Computed values

Compound	Space group	Method	net spin moment [μB/atom]
K₃MnO₃	P1̄	DFT-r2SCAN	0.0
Rh2As3	Pbcn	DFT-PBE	0.0
F₄RbTi	Cmcm	r2SCAN+U	0.0
Sb4Te3	R-3m	r2SCAN+rVV10	0.0